First-principles data

At the PBEsol level, the band of the rock of CH3 bonded to C (mixed with the twist of CH2 bonded to C and Zn; the lower in wavenumber of 2 such; 2 modes per cell) at the reacting site before the step O-H* + O-ZnEt* → (O)2Zn* + C2H6 (earlier: ZnEt2 binds at O-H and loses Et as C2H6) on amorphous InGaZnO₄ with 6.9 OH/nm² (supercell cross-section 1.2 nm²) (remark: not checked against measurements; one small patch, and a learned potential made the glass) shows an IR intensity per cell with the field normal to the surface of 1.2 km/mol.